Computed values

According to HSE06, pyrite-type OsO₂ (r2SCAN-relaxed structure) has a mean Fermi velocity of 4.20 ×10⁵ m/s.